First-principles data

According to DFT-LDA, GaS in P63mc has a hole mass (harmonic mean over directions) of 0.352 m_e. At the DFT (PBE) level, AgSbO3 in P4/mbm (remark: doubtful: it includes the strain energy of another functional's geometry) shows a formation energy of -0.8 eV per atom. According to SevenNet-l3i5 (machine-learned potential), K2WBr6 in Fm-3m, cubic has a formation energy of -1.1 eV per atom. Experiment gives K2WBr6 (phase not stated) a formation enthalpy of -1085 kJ/mol, or -1.249 eV/atom (single crystal, 298 K). At the DFT (PBE) level, BC8 silicon shows a lattice constant a of 6.658 Å. As measured, it has a = 6.636 Å (Si(III), cI16, metastable phase made under pressure). At the WC level, a (1 1 0)-oriented gamma titanium aluminide surface (16.0 Å thick film) (remark: doubtful: it includes the strain energy of another functional's geometry) shows a surface energy of 1.8 J/m². According to PBE+D3(BJ), Sb4As3Br3 in P-1, triclinic has a density of states within about 0.4 eV of the Fermi level of 0.203 states/eV per atom. According to DFT (PBE), WHfO4 in Pmmm, orthorhombic has a density of states within about 0.4 eV of the Fermi level of 0.493 states/eV per atom. At the r²SCAN+rVV10 level, a sheet of InGaSe2 in Cm (4 layers) (remark: doubtful) shows an ionization energy of 5.3 eV. According to DFT (PBE), YSc2AlN4 in Pmmm has a volume of 12 Å³ per atom. According to revPBE+D3(BJ), an isolated sheet of GaSe (gallium selenide) has an ionization energy of 5.6 eV. According to DFT (PBEsol), cubic perovskite barium titanate has a calculated band gap of 1.8 eV. In the lab, it shows a band gap of 3.41 eV (thermal gap from high-temperature equilibrium conductivity (above 600 C), conductivity minimum vs PO2). According to DFT-LDA, MgSnSSe in R3m, rhombohedral has a lattice constant a of 3.924 Å and a lattice constant c of 19.50 Å.